Simulation summary

[r2SCAN+rVV10] clean (110) surface of tungsten, reaction HfCl4 → HfCl3* + Cl* at a full inhibitor layer of 1,2,4-triazole (bound by triazole → C2H3N3*; 2.7 per nm²), 1.48 nm² cell: Bader charge on the reacting W atom in the transition state = 0.38 e, Bader charge on the reacting Hf atom in the transition state = 2.40 e, Bader charge on the reacting Cl atom in the transition state = -0.67 e